DFT results

We ran r2SCAN on an O atom (bonded to 1 Ga and 3 Zn at 1.88 to 2.03 Å) in amorphous InGaZnO4 quenched at 270 K/ps (defect-free, quenched sample 6) (remark: such values missed their lab check; a learned potential made the glass) and found that its electric quadrupole coupling constant C_Q of the O-17 nucleus is 2.18 MHz and its electric field gradient asymmetry parameter is 0.33. We ran r2SCAN on an O atom (bonded to 1 In, 1 Ga and 2 Zn at 1.85 to 2.43 Å) in amorphous In-Ga-Zn oxide (In:Ga:Zn = 3:1:2) (defect-free, quenched sample 3) (remark: such values missed their lab check; a learned potential made the glass) and found that its electric quadrupole coupling constant C_Q of the O-17 nucleus is -3.79 MHz and its electric field gradient asymmetry parameter is 0.62. When an O atom (bonded to 2 In, 1 Ga and 1 Zn; 3.81 Å from the defect) at interstitial H (charge -1; as a hydroxyl; nearest metals Zn at 2.4 Å, In at 2.5 Å, In at 2.6 Å, In at 2.9 Å and In at 3.1 Å) in amorphous In-Ga-Zn oxide (In:Ga:Zn = 5:1:3) is calculated with HSE06 on r2SCAN geometries (remark: such values missed their lab check; a learned potential made the glass; it may ionize in a larger cell; metals trap two of the electrons, and in HSE06 such forms are almost never as stable as charge +1; includes a lasting rearrangement of the glass), the electric quadrupole coupling constant C_Q of the O-17 nucleus is 0.71 MHz.